reaction Sc(MeCp)3* → Sc(MeCp)2* + (MeCp)* on Al/Sc-terminated Al3Sc(111) precovered with 6.9 H per nm², supercell area of 2.03 nm² | rev-vdW-DF2 (remark: this method missed its lab check on clean surfaces' barriers; the barrier may be too high, as the path starts above the reactants' lowest state; the surface itself rearranges; the search may have missed a lower arrangement of the layer; no saddle was found on the path; the clean surface's value is doubtful) | energy of the proposed path's top less that on the clean surface, both relative to the gas: 0.15 eV
a single Ni adatom at a B step (with a triangular microfacet) of Ag(111) | transition-state theory on PBEsol with r²SCAN+rVV10's prefactor (remark: the same calculation in r2SCAN+rVV10 missed its lab check on barriers; only a scale, as the barrier is under 3 kT) | rate per path of hopping on the terrace (25 °C): 1.3e+11 s⁻¹ | rate per path of hopping on the terrace (100 °C): 2.2e+11 s⁻¹ | rate per path of hopping on the terrace (250 °C): 4.2e+11 s⁻¹ | rate per path of hopping on the terrace (400 °C): 6e+11 s⁻¹